Calculated properties

We ran ωB97M-V//ωB97X-D3(BJ) on gas-phase fragmentation of the Ta(GeH3)Cl4⁻ anion to Cl⁻ and neutral Ta(GeH3)Cl3 (remark: not checked against measurements) and found that its fragmentation energy at 0 K is 2.75 eV.

We ran ωB97M-V//ωB97X-D3(BJ) on the gas-phase dissociation Mo(MeCp)(CO)2⁺ → Mo(CO)2 + MeCp⁺ (remark: not checked against measurements; a ground state's spin is unsure) and found that its fragmentation energy at 0 K is 5.77 eV.

We ran ωB97M-V//ωB97X-D3(BJ) on the gas-phase dissociation WCl5(NHMe)⁻ → WCl4(NHMe)⁻ + Cl (remark: not checked against measurements; far from the other functionals) and found that its fragmentation energy at 0 K is 2.70 eV.

When the gas-phase dissociation C3F3⁻ → CFCCF⁻ + F (parent molecule: trifluoropropargyl radical) is calculated with ωB97M-V//ωB97X-D3(BJ) (remark: not checked against measurements), the fragmentation energy at 0 K is 5.15 eV.